Simulation summary

Crystal; Space group; Functional; Density [g/cm³]; Cohesive energy [eV/atom]; States at Fermi level [per eV per atom]; experimental value
WP (tungsten phosphide); #109; DFT (r2SCAN); 12.32; 6.06; 0.528; WP (MnP-type, Pnma): density = 12.3 g/cm³